Calculated properties

Bi2TiAlO6 (P4/mmm) was studied in SCAN, where its density of states within about 0.2 eV of the Fermi energy equals 0.284 states/eV per atom.
Within PBE, ordered Ta0.5Nb0.5Fe2In (No. 166) (remark: doubtful) is found to have a density of states within about 0.2 eV of the Fermi energy of 0.196 states/eV per atom.
L12 Fe3Ni (-3.6% biaxial (111) strain at constant perpendicular cell length) was studied in PBEsol, where its density of states within about 0.2 eV of the Fermi energy equals 1.532 states/eV per atom, its DOS spin polarization near E_F equals 33.89 %, its maximum local spin moment equals 1.464 Bohr magnetons and its mean biaxial stress (tension positive) equals -21.14 GPa.
Within PBE, CuZr (Pm-3m) (+1% uniaxial strain along [110]) is found to have a density of states within about 0.2 eV of the Fermi energy of 1.331 states/eV per atom and an average electron speed at the Fermi level of 3.042 10⁵ m/s.
Within PBEsol, Ni2In3 (P-3m1) is found to have a density of states within about 0.2 eV of the Fermi energy of 0.352 states/eV per atom.
Within LDA, CrB-type yttrium monosilicide (+2.4% biaxial (100) strain at constant perpendicular cell length) is found to have a density of states within about 0.2 eV of the Fermi energy of 0.585 states/eV per atom and an average electron speed at the Fermi level of 4.075 10⁵ m/s.
Within PBE, CoPd2Ni3 (No. 38) (-3.6% biaxial (001) strain at constant perpendicular cell length) is found to have a density of states within about 0.2 eV of the Fermi energy of 1.284 states/eV per atom, a DOS spin polarization near E_F of -74.55 %, a maximum local spin moment of 1.836 Bohr magnetons, a total energy per atom referenced to zero strain of 45.03 meV atom⁻¹ and a mean biaxial stress (tension positive) of -17.61 GPa.
Within r2SCAN, ordered Si1.5Sn0.5C (No. 156) ((0001)-plane biaxial strain: +1.2%) is found to have a density of states within about 0.2 eV of the Fermi energy of 0.029 states/eV per atom, a total energy per atom referenced to zero strain of 3.465 meV atom⁻¹ and a mean biaxial stress (tension positive) of 2.947 GPa.
SiGe2 (No. 58) was studied in LDA (VWN), where its density of states within about 0.2 eV of the Fermi energy equals 0.344 states/eV per atom.
Within PBEsol, TaW (No. 65) is found to have a density of states within about 0.2 eV of the Fermi energy of 0.720 states/eV per atom and an average electron speed at the Fermi level of 6.592 10⁵ m/s.
A 2D form of WNBr was studied in r2SCAN, where its density of states within about 0.2 eV of the Fermi energy equals 0.541 states/eV per atom.
Within PBE, Ta2NbGe3Si3 (No. 5) is found to have a density of states within about 0.2 eV of the Fermi energy of 0.368 states/eV per atom.